Q: What does LDA give for hcp Au (remark: doubtful: it includes the strain energy of another functional's geometry)?
A: The energy relative to the fcc structure is 3.57 meV/atom.